Simulation summary

α-cristobalite SiO2(101) slab with single (Q3) silanols at a coverage of 4.9 nm⁻², O atom (in C3H9O3Si; bonded to O and C; accepting an H bond from O) of the adsorbed product of the step O-SiMe3* + O3 → O-SiMe2(OOOMe)* (earlier: SiMe3(NMe2) binds at O-H and loses NMe2 as HNMe2), 0.61 nm⁻² coverage / r²SCAN on r²SCAN+rVV10 geometries (remark: the product may have lower forms; less sure, as electrons probably drifted into a level that the hole pulls down) / Q_Bader of O (final state, incl. core-hole charge) -0.33 e / Bader electron gain ΔN of the adsorbate in response to core ionization (overestimates the transferred charge) 0.09
hydroxylated monoclinic HfO2(-111) surface (2.3 terminal OH/nm², 2.3 bridging OH/nm²), O atom (bonded to H and O, and to Hf of the surface; donating an H bond to O) of intact adsorbed H2O2, 0.76 nm⁻² coverage / r²SCAN on r²SCAN+rVV10 geometries / ground-state Bader charge of O -0.74 e
hydroxylated α-Al2O3(1-102), with 4.1 terminal OH and 4.1 bridging OH per nm², surface O atom (bonded to 4 Al; 2.3 Å below the surface's top heavy atom; one of 10 alike) / r²SCAN on r²SCAN+rVV10 geometries / ground-state Bader charge of O -1.66 e / Q_Bader of O (final state, incl. core-hole charge) -0.96 e / peak-to-peak variation of the initial-state oxygen 1s shift among like atoms 0.17 eV